Computed values

HSE06 (partly with r²SCAN force constants) + T-matrix and Boltzmann transport predicts that the point defect Fe_Si in β-CSi (defect conc. 1E20/cm3, q = +2, 2 unpaired e⁻, excl. free-carrier scattering) (remark: the same calculation in r2SCAN missed its lab check on dopants that give free carriers; the defect's scattering is probably a little low; leaves out scattering by the defect's spin or reorientation; may not be converged in the phonon mesh; from a small supercell, whose images affect the defect strongly) has a phonon thermal conductivity at 200 K of 383 W/m-K, a phonon thermal conductivity at 400 K of 198 W/m-K and a phonon thermal conductivity at 600 K of 139 W/m-K.